Calculated properties

amorphous In-Ga-Zn oxide (In:Ga:Zn = 3:1:2), O atom (bonded to 1 In and 3 Zn; 2.92 Å from the defect) at interstitial H (charge +1; as a hydroxyl; nearest metals Zn at 2.3 Å, Zn at 2.5 Å, Zn at 2.5 Å, In at 2.6 Å and In at 2.7 Å)
functional: LAK on r2SCAN geometries
remark: such values missed their lab check; a learned potential made the glass
¹⁷O quadrupolar coupling constant C_Q: 2.10 MHz

a-In–Ga–Zn–O with cation ratio In:Ga:Zn = 2:3:1, O vacancy (charge +1; the missing O was bonded to 1 In and 2 Ga; nearest metals Ga at 1.7 Å, In at 2.1 Å, Ga at 2.3 Å, Ga at 3.2 Å and Ga at 3.7 Å)
functional: HSE
remark: not checked against measurements; a learned potential made the glass
energy relative to the average of the two neighboring charge states (positive if this form is never stable): 0.66 eV

clean Ru(0001), N atom (in C4H12N2Si; bonded to 2 C and Si) of reacted SiH2(NMe2)2 (split into C4H13N2Si (on Ru) and H (on Ru)), adsorption density 0.99 nm⁻²
functional: r2SCAN ΔSCF on r2SCAN+rVV10 geometries
remark: not checked against measurements; other products may be lower
core-level N 1s binding-energy shift (relative to N bonded to 2 C and Si in gaseous SiH2(NMe2)2, after adding the adsorbate-free surface's work function): -0.76 eV
initial-state part of the N 1s shift (relative to N bonded to 2 C and Si in gaseous SiH2(NMe2)2, after adding the adsorbate-free surface's work function): 1.42 eV
final-state (screening) part of the N 1s shift (relative to N bonded to 2 C and Si in gaseous SiH2(NMe2)2, after adding the adsorbate-free surface's work function): -2.18 eV

ZnInGaO4 in R3m, N on O's site, ordered model, (3 Ga + 1 Zn)-coordinated O site, neutral, 1 unpaired electron, 1e20 defects/cm³
functional: HSE06 (partly with r2SCAN force constants) + T-matrix and Boltzmann transport
remark: the same calculation in r2SCAN missed its lab check; leaves out scattering by the defect's spin or reorientation; the real, disordered material conducts heat much less well
average phonon-defect scattering rate at 0.5 THz due to the mass difference only: 4.3e-06 ns⁻¹
average phonon-defect scattering rate at 1 THz due to the mass difference only: 6.5e-05 ns⁻¹
average phonon-defect scattering rate at 1.5 THz due to the mass difference only: 0.00032 ns⁻¹
average phonon-defect scattering rate at 2 THz due to the mass difference only: 0.00086 ns⁻¹
average phonon-defect scattering rate at 3 THz due to the mass difference only: 0.0046 ns⁻¹
average phonon-defect scattering rate at 4 THz due to the mass difference only: 0.0095 ns⁻¹

Si-site Zn at the (011) twin boundary in the C54 phase of TiSi2, one impurity atom per 1.13 nm², a being the shortest cell edge and c the longest
functional: RPBE
remark: not checked against measurements; the fracture surfaces are metastable
Rice-Wang ΔW_sep per solute, most favorable free-surface site on either side of the fracture (< 0 embrittling): -0.74 eV

gaseous SbOCl2, name: dichlorooxoantimony
functional: CCSD(T)//ωB97X-D3(BJ)
remark: not checked against measurements
IE_v: 10.69 eV
adiabatic IE with rearrangement upon ionization: 9.28 eV
EA_v: 3.75 eV
electron affinity (adiabatic): 4.19 eV
anion VDE: 4.50 eV

γ′-Cu3Al, after r2SCAN structural relaxation, unit cell with a < c < b
functional: LAK
a-axis ρ₀λ figure of merit in the constant-mean-free-path approximation: 6.74 ×10⁻¹⁶ Ω m²
resistivity–mean free path product for transport along b, constant-λ approximation: 8.83 ×10⁻¹⁶ Ω m²
ρ₀λ product along c (constant mean free path approximation): 8.14 ×10⁻¹⁶ Ω m²
ratio λ/⟨σ⟩ of mean free path to direction-averaged conductivity (constant λ): 7.81 ×10⁻¹⁶ Ω m²

the reaction Al(CH3)3* → Al(CH3)2* + CH3* on Mo(321)
functional: RPBE//rev-vdW-DF2
remark: no saddle was found on the path
maximum energy along the proposed reaction path, relative to the adsorbed reactant: 0.11 eV
maximum energy along the proposed reaction path, relative to the gas-phase reactant: -1.18 eV

gas-phase reaction Ti(SiH3)(OMe)3 → Ti(SiH3)(OMe)2 + OMe
functional: a collision-limit estimate on ωB97M(2)//PBE0-D3(BJ)
remark: not checked against measurements
log10 of the upper limit to the high-pressure-limit rate constant (s⁻¹) at 200 °C: -28.0
log10 of the upper limit to the high-pressure-limit rate constant (s⁻¹) at 300 °C: -19.6
log10 of the upper limit to the high-pressure-limit rate constant (s⁻¹) at 400 °C: -13.7

LuAg4 in I4/m, r2SCAN structure
functional: r2SCAN + Boltzmann transport with a constant mean free path
remark: not checked against measurements
transverse orbital magnetoresistance ratio averaged over three axes for field times mean free path of 100 T nm: 1.1 %
transverse orbital magnetoresistance ratio averaged over three axes for field times mean free path of 1000 T nm: 32 %
orbital LMR at B × MFP = 100 T nm (mean of three axes): 0.73 %
orbital LMR at B × MFP = 1000 T nm (mean of three axes): 19 %

a-SiBCN containing 8 at.% H (Si28B24N54C8H10 cell), reaction Si-C + NH3 → Si-NH2 + H-C of one molecule with one Si-C bond, one site picked for a low-lying TS, d(Si–C) = 1.93 Å, attacked Si bound to 3 N + 1 C, leaving C to 2 B + 2 Si, ∠Si–C–X = 95°, 112°, 129°
functional: PBE0-D3(BJ) on r2SCAN+rVV10 geometries
remark: the glass is a bond-switching model; this glass's gap and easiest reactions may be those of defects
computed zone-center band gap of the bare supercell before adding the molecule: 4.30 eV
computed zone-center band gap of the supercell with the intact molecule next to the reaction site: 4.26 eV
computed electronic gap of the cell at k = 0 in the transition state (TS): 3.89 eV
computed zone-center band gap of the reacted supercell: 4.27 eV

polar Pca2₁ ZrO2 containing Sr on 3.12% of cation sites together with compensating O-site vacancies on 1.56% of O sites, uniform switching through the tetragonal structure, (001) film, ε_biax = -2%, one quasirandom Zr31SrO63 cell
functional: r²SCAN
remark: the same calculation in r2SCAN+rVV10 missed its lab check; real films switch at far lower fields
intrinsic coercive field from the maximum slope of the switching path, forward: 8.7 MV/cm
intrinsic coercive field from the maximum slope of the switching path, backward: 4.4 MV/cm

the reaction Ru(C2H5)F4* → Ru(C2H4)F4* + H* on Al-terminated RuAl(100)
functional: harmonic transition-state theory on rev-vdW-DF2
remark: this method missed its lab check on barriers
log10(k_f/s⁻¹) at 200 °C: -9.2
log10(k_f/s⁻¹) at 300 °C: -5.5
log10(k_f/s⁻¹) at 400 °C: -2.9
log₁₀(k_−1/s⁻¹), reverse step, per site with θ = 1 for each reacting adsorbate, T = 300 °C: -6.1

tantalum (Ta) in No. 229, substitutional Al on the Ta site at the maximum of the generalized stacking fault energy (GSFE) curve for 1/2[1-11] slip on the (110) plane
functional: RPBE on r2SCAN geometries
remark: not checked against measurements
E_seg at the site nearest the fault plane, negative for binding: -0.109 eV

substitutional gallium on an tantalum site in a-Ta4N5, avg. over sites
functional: RPBE on r2SCAN geometries
remark: not checked against measurements; a learned potential made the glass; only 2 sites gave a value; sites were chosen for an easy hop of the host's atom
dopant–vacancy pair binding energy, adjacent Ta vacancy, positive if attractive: 0.15 eV
hopping barrier to a neighbouring vacant Ta site: 0.42 eV

bond scission of adsorbed Al(CH3)F2 that gives Al(CH3)F* and F* on rhodium (211)
functional: RPBE//rev-vdW-DF2
activation energy from the adsorbed reactant: 1.09 eV
saddle-point energy with respect to the gaseous reactant: 0.05 eV

gas-phase ion-pair formation e⁻ + Mo(NtBu)2 → Mo(NtBu)⁻ + NtBu⁺ (rearranged) + e⁻
functional: B2GP-PLYP-D3(BJ)//ωB97X-D3(BJ)
remark: not checked against measurements; a ground state's spin is unsure; spin-contaminated
thermodynamic threshold energy at 0 K: 10.50 eV

gas-phase ion-pair formation e⁻ + Ru(CO)4(PMe3) → Ru(CO)3(PMe3)⁻ + CO⁺ + e⁻
functional: B2GP-PLYP-D3(BJ)//ωB97X-D3(BJ)
remark: not checked against measurements
thermodynamic threshold energy at 0 K: 14.27 eV

the gas-phase silylation WBr5 + Si2H6 → W(SiH3)Br4 + SiH3Br
functional: ωB97X-D3(BJ)
d(W-Br) for the reacting bond of reactant 1: 2.39 Å
W-Br Mayer BO (reacting bond, reactant 1): 1.20
Hirshfeld charge q_W in reactant 1: 0.39 e
second-reactant Si-Si bond length for the bond that reacts: 2.33 Å
Si-Si Mayer bond order (reacting bond, second reactant): 0.95
Hirshfeld atomic charge of Si at the reaction center in reactant 2: 0.2 e

silanol-terminated SiO2(101) in the α-cristobalite structure, α_OH = 4.9 OH/nm² (single silanols only), reaction O-AlMeCl* + NH3 → O-AlCl(NH2)* + CH4 (co-reactant's ligand exchange; following O-H* + AlMe2Cl → O-AlMeCl* + CH4; the grafted Al is bonded to one O and one OH of the surface), 1.63 nm² surface cell
functional: ωB97M-V//r2SCAN+rVV10
remark: not checked against measurements
adsorption energy of the reactant before it reacts (negative values mean binding): -1.20 eV
E_rxn (separated products vs. separated reactants): -0.82 eV
energy of reaction from isolated reactants to isolated products, at the best site identified: -1.01 eV
reaction energy to the adsorbed product state, referenced to the separated reactants, before desorption: -0.99 eV
ΔE_des of the gaseous product: 0.18 eV

Sc-substituted rutile TiO2 (8-f.u. supercell, 4 Sc_Ti, 2 oxygen vacancies), lowest-energy configuration in the search, zero-stress geometry, symmetry P1, a ≤ b along the parent rutile axes
functional: GGA-PBEsol
remark: not checked against measurements; the rutile cell is probably only metastable; undoped rutile TiO2 comes out much too soft; includes local shifts around the defects
avg. Ti polar shift ∥ a: 0.259 Å
mean Ti polar displacement ⟨u_b⟩: 0.061 Å
c component of the average Ti polar displacement: 0.067 Å
P_ionic from formal oxidation states: 17.2 μC/cm²

reaction 2 Rh(acac)(CO)2(g) + 11 AlH3(N(CH3)3)(g) → Rh2Al9(s) + 2 AlH2(acac)(g) + 11 N(CH3)3(g) + 4 CO(g) + 29/2 H2(g), acac: acetylacetonate
functional: ωB97M(2) with measured sublimation enthalpies and rev-vdW-DF2's formation energy of the solid
remark: the same calculation in ωB97M-V missed its lab check
enthalpy change of the reaction at 298 K: -5.00 eV

gas-phase dissociative electron attachment e⁻ + Ta(NEt2)3 → Ta(NEt2)2⁻ + NEt2
functional: B2GP-PLYP-D3(BJ)//ωB97X-D3(BJ)
remark: not checked against measurements; a ground state's spin is unsure; spin-contaminated
thermodynamic threshold energy at 0 K: 3.90 eV

gas-phase dissociative electron attachment e⁻ + GaH(OMe)2 → Ga(OMe)2⁻ + H
functional: PBE0-D3(BJ)//ωB97X-D3(BJ)
remark: not checked against measurements
thermodynamic threshold energy at 0 K: 1.12 eV

Si–Si bond oxidation in SiH(SiH3)F-SiH3 (Si cluster model) by aqueous HO2⁻, with 3 more explicit water molecules and 1 mol dm⁻³ etchant, oxidation in more than one step, not the most favourable route found
functional: ωB97M-V/C-PCM//B3LYP-D4
remark: this method missed its lab check; rough, as a constrained structure stands in for a saddle
activation free energy at 25 °C (largest rise from the reactants or any earlier minimum): 60.3 kJ/mol

SiI3CH2CHCH2* → CH2CHCH2* + SiI3* on Si-terminated IrSi(011) (lattice parameters b < a < c)
functional: r2SCAN+rVV10//rev-vdW-DF2
remark: not checked against measurements
reaction energy at infinite separation of the adsorbed species: -1.56 eV

H3O⁺-promoted Si–O hydrolysis of the PSG cluster model SiF3-OPO(OH)2 in water, 1 M etchant, 3 more waters treated explicitly, associative channel
functional: LC-ωPBE-D3(BJ)/SMD//B3LYP-D4
remark: this method missed its lab check; probably too high, as the hydronium must stay beside the bond
ΔG‡(25 °C, largest rise from reactants or any earlier minimum, incl. off-path): 36.2 kJ/mol
log10 of the per-bond transition state theory rate in s⁻¹ at 25 °C in 1 M etchant: 6.5

gas-phase dissociative ionization e⁻ + Ru(iPrCp) → Ru⁺ + iPrCp + 2 e⁻
functional: r2SCAN-D4//ωB97X-D3(BJ)
remark: not checked against measurements; an atom's spin-orbit lowering may be too small
thermodynamic threshold energy at 0 K: 10.62 eV

AlN in P63mc, In on Al's site at the threading edge (a-type) dislocation, Burgers vector 1/3⟨11-20⟩, line along [0001], glide plane (1-100), core structure: 4 ring, one defect per 10.0 Å of line
functional: r²SCAN
d_NN(In) at the dislocation core, q = 0: 2.26 Å
Löwdin Q(In), core site, charge state 0: 1.01 e
distance of the lowest-energy site from the dislocation core centre, charge state 0: 0.4 Å
Voronoi excess volume, before segregation, of its most favourable core site at charge 0: 8.5 %

C3≡Si• dangling bond near the SiO2/4H-SiC polar-face interfaces, model 3, 0.6 Å into the 4H-SiC from interface 1, the Si face, (0001), of 4H-SiC against SiO2, total charge 0, reaction: Si• + H2 → Si-H + H
functional: LC-ωPBE
remark: one path at one site in one model; the released atom ends up bonded, not free; the same calculation in HSE06 missed its lab check
reverse energy barrier: 2.74 eV

the aqueous equilibrium [Cu(H2O)6]²⁺ + C2H4NO2⁻ ⇌ [Cu(C2H4NO2)(H2O)4]⁺ + 2 H2O, ligand, in any protonation state: glycinate
functional: PBE0-D3(BJ)/SMD//B3LYP-D4 with no outer waters
remark: the same calculation in ωB97M-V/SMD missed its lab check; the method's mean absolute error on like measurements is 8.8 log units
log₁₀ K_bind (25 °C): 19.3

pristine InP(110), reaction SiH4(g) → SiH3* + H* (dissociative adsorption; SiH3 goes to the P atom and H to the In atom) at two bonded surface atoms (bare In and bare P), 1.47 nm² supercell
functional: transition-state theory on HSE06-D3(BJ)//r2SCAN+rVV10
remark: r2SCAN+rVV10 missed its lab check on barriers
log10 reaction rate (s⁻¹ per free site, from the gas, 1 Torr, 400 °C): -2.6
log10 reaction rate (s⁻¹ per free site, from the gas, 1 Torr, 550 °C): -1.5
log10 reaction rate (s⁻¹ per free site, from the gas, 1 Torr, 700 °C): -0.7
base-10 logarithm of the forward reaction rate constant (s⁻¹) from the adsorbed complex at 400 °C: 3.3
base-10 logarithm of the forward reaction rate constant (s⁻¹) from the adsorbed complex at 550 °C: 4.9
base-10 logarithm of the forward reaction rate constant (s⁻¹) from the adsorbed complex at 700 °C: 6.0